Crystal & Case & Theory & Remark & Result \\
\hline
Zr substituting for Hf at the 180° domain wall on (110) in ferroelectric orthorhombic (Pca2_1) HfO$_2$ & tetragonal mode flipped across the wall, polar layers aligned, charge state 0, fractional position (0, 0, 0) in the non-polar parent cell, 1 defect per 73 Å² of wall, O passing through the cation plane as the wall moves & PBEsol on r2SCAN+rVV10 geometries & not checked against measurements; depends on the cell's width & activation energy of the single wall step that crosses the defect, taken in the easier direction 0.257 eV; barrier to the wall stepping through the defect in the less favorable direction 0.260 eV; E$_a$ for domain-wall motion past the defect (overall, easy direction) 0.279 eV; overall DW propagation barrier across the defect site (harder direction) 0.279 eV; pristine-wall migration barrier for the same area of wall 0.276 eV \\
Fe_Zn substitutional defect at the 180° DW on (21$\bar{3}$0) in wz-ZnO & IDB* structure, kink-kink separation 2.5 cells, kink-mediated wall motion using the existing kinks, defect charge state q = +1, areal density 1/(89 Å²) on the wall & HSE06 on r2SCAN+rVV10 geometries & not checked against measurements; uncorrected for its images' field, which can attract the wall & activation energy of the single wall step that crosses the defect, taken in the easier direction 0.482 eV; barrier to the wall stepping through the defect in the less favorable direction 0.483 eV; E$_a$ for domain-wall motion past the defect (overall, easy direction) 0.567 eV; overall DW propagation barrier across the defect site (harder direction) 0.568 eV \\